orthorhombic C1 Hf1 N2 Nb2 in #44, uniaxial strain ∥ [010]: +2.4% by PBE => D(E) averaged from about 0.2 eV below to about 0.2 eV above EF 0.335 states/eV per atom
hexagonal C1 In1 Nb1 Sc1 in #187 by LDA => D(E) averaged from about 0.2 eV below to about 0.2 eV above EF 0.401 states/eV per atom
NbWGe2Si2 in Cm, +1% biaxial strain in the (001) plane by revPBE => D(E) averaged from about 0.2 eV below to about 0.2 eV above EF 0.266 states/eV per atom
monoclinic Au3 Cd2 in #12 by r²SCAN+rVV10 => D(E) averaged from about 0.2 eV below to about 0.2 eV above EF 0.254 states/eV per atom
tetragonal Nb1 O6 Sr2 Ti1 in #123 by r2SCAN => D(E) averaged from about 0.2 eV below to about 0.2 eV above EF 0.199 states/eV per atom
monoclinic Ge2 Nb1 Si2 Ti1 in #5 by PBEsol => D(E) averaged from about 0.2 eV below to about 0.2 eV above EF 0.293 states/eV per atom
tetragonal Bi2 Cu1 In2 in #107 by r2SCAN => D(E) averaged from about 0.2 eV below to about 0.2 eV above EF 0.477 states/eV per atom
tetragonal Pb4 Pt1 in #125, pressure: 6 GPa by PBE (remark: doubtful: the k-mesh, or the interpolation on it, may be too coarse) => D(E) averaged from about 0.2 eV below to about 0.2 eV above EF 0.464 states/eV per atom
monoclinic ordered Si0.5Sn0.5 in #8 by PBE => D(E) averaged from about 0.2 eV below to about 0.2 eV above EF 0.060 states/eV per atom
trigonal Co1 Ni1 Ru1 Si6 in #156, +1.5% biaxial strain in (0001), no Poisson relaxation by PBE => D(E) averaged from about 0.2 eV below to about 0.2 eV above EF 0.391 states/eV per atom, elastic strain energy 6.338 meV atom⁻¹, direction-averaged in-plane stress σip (positive for tension) 4.731 GPa
LaYTi2O6 in Pm by PBEsol => D(E) averaged from about 0.2 eV below to about 0.2 eV above EF 0.315 states/eV per atom, electron spin polarization in an energy window around EF 93.83 %, maximum site-projected spin moment 0.792 μB
diamond cubic Sn by PBE+D3 => D(E) averaged from about 0.2 eV below to about 0.2 eV above EF 0.075 states/eV per atom
Ca2MoFeSi2 in P-4m2, at 1.5 GPa by PBEsol => D(E) averaged from about 0.2 eV below to about 0.2 eV above EF 0.674 states/eV per atom, electron spin polarization in an energy window around EF 26.97 %, maximum site-projected spin moment 2.073 μB
tetragonal ordered Si2.5Ge0.5C2 in #119, ε = +1.5% along [001], all other strain components zero by LDA => D(E) averaged from about 0.2 eV below to about 0.2 eV above EF 0.139 states/eV per atom
hexagonal Mo1 N2 O2 Y2 in #187, pressure: 2.5 GPa by r2SCAN => D(E) averaged from about 0.2 eV below to about 0.2 eV above EF 0.178 states/eV per atom, electron spin polarization in an energy window around EF -35.55 %, maximum site-projected spin moment 0.638 μB
trigonal ordered Hf0.5Zr0.5SeTe in #164, biaxially strained by -1.5% in the (0001) plane by r²SCAN+D3(BJ) => D(E) averaged from about 0.2 eV below to about 0.2 eV above EF 0.218 states/eV per atom, elastic strain energy 3.644 meV atom⁻¹, direction-averaged in-plane stress σip (positive for tension) -1.506 GPa